DFT results

formula & system & theory & remark & result \\
\hline
(0001) surface of β-Si$_3$N$_4$ covered by 6.0 NH$_2$ and 6.0 NH per nm² & reaction N-H* + Sb(OEt)3 → N-Sb(OEt)2* + EtOH (first ligand exchange), 1.50 nm² surface cell & transition-state theory on rev-vdW-DF2//r²SCAN+rVV10 & r2SCAN+rVV10 missed its lab check on barriers & common logarithm of the rate constant in s⁻¹ for the adsorbed reactant to cross the barrier at 100 °C 2.6; common logarithm of the rate constant in s⁻¹ for the adsorbed reactant to cross the barrier at 200 °C 4.7; common logarithm of the rate constant in s⁻¹ for the adsorbed reactant to cross the barrier at 300 °C 6.1; common logarithm of the rate constant in s⁻¹ for the adsorbed reactant to cross the barrier at 400 °C 7.0 \\
bare TiN(100) & reaction AlMe2Cl → AlMeCl* + Me* (dissociative adsorption), 1.16 nm² cell & transition-state theory on RPBE//r²SCAN+rVV10 & r2SCAN+rVV10 missed its lab check on barriers; its electronic state is in doubt & common logarithm of the rate constant in s⁻¹ for the adsorbed reactant to cross the barrier at 100 °C -11.0; common logarithm of the rate constant in s⁻¹ for the adsorbed reactant to cross the barrier at 200 °C -5.9; common logarithm of the rate constant in s⁻¹ for the adsorbed reactant to cross the barrier at 300 °C -2.5; common logarithm of the rate constant in s⁻¹ for the adsorbed reactant to cross the barrier at 400 °C -0.2 \\
OH-covered bixbyite In$_2$O$_3$(111), bridging OH site density 3.4 per nm² & reaction OH* + MeOH → OMe* + H2O (surface group's replacement), 1.78 nm² surface cell & transition-state theory on ωB97M-V//r²SCAN+rVV10 & not checked against measurements; the barrier may be largely the molecule's release from another site; the products lie above the transition state & common logarithm of the rate constant in s⁻¹ for the adsorbed reactant to cross the barrier at 100 °C 6.1; common logarithm of the rate constant in s⁻¹ for the adsorbed reactant to cross the barrier at 200 °C 7.5; common logarithm of the rate constant in s⁻¹ for the adsorbed reactant to cross the barrier at 300 °C 8.4; common logarithm of the rate constant in s⁻¹ for the adsorbed reactant to cross the barrier at 400 °C 9.1 \\
a-SiO$_2$ (1.4 free OH nm⁻²) & etch step (*O)3Si(OH) + H2O(g) + H2O(g) → (*O)2Si(OH)2 + *OH + H2O(g) (H2O breaking the Si-O back bond, with a second H2O as the proton's relay), at the Si atom initially coordinated to four O atoms at 1.62, 1.63, 1.65 and 1.66 Å, breaking the 1.66 Å bond, 1.45 nm² supercell & transition-state theory on rev-vdW-DF2//r²SCAN+rVV10 & r2SCAN+rVV10 missed its lab check on barriers; one patch of a glass that a learned potential made; one site of one small amorphous model; the barrier may be largely the molecule's release from another site; the surface is metastable, as it has a lower form & log10 of the rate constant in s⁻¹ for passage from the adsorbed state through the TS at 25 °C 6.3; log10 of the rate constant in s⁻¹ for passage from the adsorbed state through the TS at 250 °C 8.7; log10 of the rate constant in s⁻¹ for passage from the adsorbed state through the TS at 600 °C 9.9 \\
2×1-reconstructed Si(100) surface with each dimer atom capped by a single hydrogen atom & reaction Si-H* + BMe3 → Si-BMe2* + CH4 (ligand exchange on a hydrogen-ended surface), 1.18 nm² supercell & transition-state theory on HSE06-D3(BJ)//r²SCAN+rVV10 & not checked against measurements & lg(k/s⁻¹) for passage over the barrier from the adsorbed state at 300 °C 2.1; lg(k/s⁻¹) for passage over the barrier from the adsorbed state at 400 °C 3.4 \\
InP (110) surface, otherwise clean & reaction Al(CH3)2* → AlCH3* + CH3* (decomposition of an adsorbed fragment; the group's CH3 moves to a surface In atom that is bonded to its site, and its Al atom bonds to a surface P atom that is two bonds from its site) at two bonded surface atoms (In-CH3 and P-Al(CH3)2), 1.47 nm² surface cell & transition-state theory on r²SCAN+rVV10 & this method missed its lab check on barriers; the surface rearranged as it relaxed & log10 k (s⁻¹) for barrier crossing from the initial state of the path, 400 °C 7.2; log10 k (s⁻¹) for barrier crossing from the initial state of the path, 550 °C 8.2; log10 k (s⁻¹) for barrier crossing from the initial state of the path, 700 °C 8.9 \\
clean (10$\bar{1}$0)-oriented AlN surface & reaction N2H4(g) → NH2* + NH2* (dissociative adsorption; NH2 goes to the Al atom and NH2 to the N atom) at two bonded surface atoms (bare Al and bare N), 1.23 nm² surface cell & transition-state theory on RPBE//r²SCAN+rVV10 & r2SCAN+rVV10 missed its lab check on barriers; a lower path may exist; a spin crossing wasn't calculated; one fragment hasn't reached its own site & common logarithm of the rate constant in s⁻¹ for the adsorbed reactant to cross the barrier at 1100 °C 11.4; common logarithm of the rate constant in s⁻¹ for the adsorbed reactant to cross the barrier at 1350 °C 12.0; common logarithm of the rate constant in s⁻¹ for the adsorbed reactant to cross the barrier at 1600 °C 12.5 \\
hydroxylated anatase-phase TiO$_2$ (001), terminal OH site density 4.7 per nm² & reaction O-TiF3* + H2O → O-TiF2(OH)* + HF (co-reactant's ligand exchange; following O-H* + TiF4 → O-TiF3* + HF; the grafted Ti is bonded to one O and one OH of the surface), 1.28 nm² surface cell & transition-state theory on ωB97M-V//r²SCAN+rVV10 & r2SCAN+rVV10 missed its lab check on barriers; the products lie above the transition state & common logarithm of the rate constant in s⁻¹ for the adsorbed reactant to cross the barrier at 300 °C 5.0; common logarithm of the rate constant in s⁻¹ for the adsorbed reactant to cross the barrier at 400 °C 6.0 \\